First-principles data

Task: estimate the r2SCAN+rVV10 result for B(OEt)3 adsorbed on α-cristobalite SiO2(101) with 4.9 single silanols per nm² (not dissociated, surface concentration 0.61E14 cm-2).
Answer: length of the shortest O-H···O H-bond, measured from the surface H atom to the acceptor 1.73 angstrom and largest change in d(C–O) from the free to the adsorbed molecule 0.021 angstrom